Simulation summary

At the r2SCAN+SOC level, U2Ni2In in P4/mbm shows a DOS within ~0.2 eV of EF of 1.406 states/eV per atom, a largest atomic spin magnetic moment of 1.828 Bohr magnetons and a largest single-atom μ_orb (magnitude) of 1.217 Bohr magnetons. According to MACE-MPA-0 (machine-learned potential), Mo2NbTa in Pmmm, #47 (under biaxial strain of -2% in the (010) plane) has a lowest zone-center optical phonon frequency (negative if imaginary) of 151.1 cm^-1.